Computed values

crystal, case, functional, remark, result
(0001) surface of β-Si3N4 covered by 6.0 NH2 and 6.0 NH per nm², "reaction N-BCl2* + N2H4 → N-BCl(NHNH2)* + HCl (co-reactant's ligand exchange; following N-H* + BCl3 → N-BCl2* + HCl; the grafted B is bonded to one NH of the surface), 1.50 nm² supercell", RPBE//r2SCAN+rVV10, r2SCAN+rVV10 missed its lab check on barriers, "E_a (relative to the adsorbed state) 0.67 eV; transition-state energy relative to the separated reactants 0.28 eV; energy barrier of the reverse surface reaction, from adsorbed products 0.37 eV; energetic span of the reaction path, desorption included (largest rise from any state to a later one) 0.67 eV"
amorphous SiO2 with 4.1 OH per nm², "reaction O-H* + SiMe3(NMe2) → O-SiMe3* + HNMe2 (SiMe3(NMe2) = (dimethylamino)trimethylsilane), 1.45 nm² cell", ωB97M-V//r2SCAN+rVV10, r2SCAN+rVV10 missed its lab check on barriers; one patch of a glass that a learned potential made; the saddle may be that of another motion; the slab has a lower form, activation energy E_a referenced to the adsorbed state 0.51 eV; transition-state energy relative to the separated reactants -0.55 eV
W(110) + 5.3 Cl nm⁻² (terrace), "etch step *WOCl3 + *Cl → WOCl4(g) (the W is an adatom, and takes Cl from the terrace), 1.13 nm² supercell", r2SCAN+rVV10, not checked against measurements, "E_act 0.77 eV; reverse reaction barrier with an intermediate as the initial state 0.27 eV; effective barrier including desorption, defined as the largest rise from any state to a later state 5.37 eV"
Cu2O(100) with 5.6 bridging OH per nm² (a model of copper's native oxide), "reaction O-H* + Ru(cymene)(chd) → O-Ru(chd)(cymene·H)* (Ru(cymene)(chd) = (1,3-cyclohexadiene)(p-cymene)ruthenium), 1.43 nm² cell", HSE06-D3(BJ)//r2SCAN+rVV10, r2SCAN+rVV10 missed its lab check on barriers; a lower path may exist; crowded by its periodic images, activation energy E_a referenced to the adsorbed state 2.24 eV
hydroxylated monoclinic HfO2(001) with 7.6 bridging OH/nm², "reaction O-H* + SiMe3(NMe2) → O-SiMe3* + HNMe2 (first ligand exchange), 1.06 nm² supercell", HSE06-D3(BJ)//r2SCAN+rVV10, r2SCAN+rVV10 missed its lab check on barriers, "E_a (relative to the adsorbed state) 0.81 eV; transition-state energy relative to the separated reactants -0.26 eV; energy barrier of the reverse surface reaction, from adsorbed products 1.37 eV; energetic span of the reaction path, desorption included (largest rise from any state to a later one) 0.81 eV"
bare TiN(100), "reaction Hthd → C11H19O2* + H* (by C-H scission, with the H going to the surface's N; Hthd = 2,2,6,6-tetramethyl-3,5-heptanedione (enol)), 1.78 nm² cell", rev-vdW-DF2//r2SCAN+rVV10, r2SCAN+rVV10 missed its lab check on barriers, activation energy E_a referenced to the adsorbed state 1.93 eV; transition-state energy relative to the separated reactants 0.12 eV
Mo(110) + 3.6 F nm⁻² (terrace), "etch step *MoF3 + *F → MoF4(g) (the Mo is an adatom, and takes F from the terrace), 1.12 nm² supercell", rev-vdW-DF2//r2SCAN+rVV10, not checked against measurements; a structure isn't fully relaxed, E_act 0.38 eV; transition-state energy relative to the adsorbed products 0.24 eV
clean AlAs(110) surface, "reaction AsH2C(CH3)3(g) → AsHC(CH3)3* + H* (dissociative adsorption; AsHC(CH3)3 goes to the Al atom and H to the As atom) at two bonded surface atoms (bare Al and bare As), 1.36 nm² supercell", rev-vdW-DF2//r2SCAN+rVV10, r2SCAN+rVV10 missed its lab check on barriers, "E_a (relative to the adsorbed state) 1.15 eV; transition-state energy relative to the separated reactants 0.15 eV; reverse barrier height E_b,rev 0.87 eV"
otherwise H-covered Si(001)-2×1 with rebonded SB steps, "reaction GeH4(g) → GeH3* + H* (dissociative adsorption) at the two atoms of the upper terrace's last dimer (bare Si and bare Si), 4.73 nm² cell", HSE06-D3(BJ)//r2SCAN+rVV10 with a CCSD(T) cluster correction, r2SCAN+rVV10 missed its lab check on barriers, "E_a (relative to the adsorbed state) 0.35 eV; transition-state energy relative to the separated reactants 0.27 eV; reverse barrier height E_b,rev 2.61 eV; overall energy barrier (largest rise from any state to a later one) 0.35 eV"
bare Ru(0001) surface, "reaction MoCp2H2 → C10H11Mo* + H* (by C-H scission; MoCp2H2 = bis(cyclopentadienyl)dihydridomolybdenum), surface cell area 1.01 nm²", r2SCAN+rVV10, this method missed its lab check on barriers; crowded by its periodic images; the adsorbed molecule has a nearly broken bond, activation energy E_a referenced to the adsorbed state 0.89 eV
bare Ir(111) surface, "reaction OMe* + H* → MeOH (ligand's removal by adsorbed hydrogen; following MeOH → OMe* + H*), 1.02 nm² supercell", r2SCAN+rVV10, not checked against measurements, "activation energy from the start of the reaction path 0.50 eV; energy barrier of the reverse surface reaction, from adsorbed products 0.80 eV; energetic span of the reaction path, desorption included (largest rise from any state to a later one) 0.84 eV"
clean Ge(111) 2×2 surface with Ge adatoms, "reaction Si2H6(g) → Si2H5* + H* (dissociative adsorption; Si2H5 goes to the Ge rest atom and H to the Ge adatom) at an adatom and the nearest rest atom (bare Ge and bare Ge), 1.66 nm² supercell", rev-vdW-DF2//r2SCAN+rVV10, r2SCAN+rVV10 missed its lab check on barriers; a lower path may exist, "E_a (relative to the adsorbed state) 0.85 eV; transition-state energy relative to the separated reactants 0.50 eV; reverse barrier height E_b,rev 1.22 eV; overall energy barrier (largest rise from any state to a later one) 0.85 eV"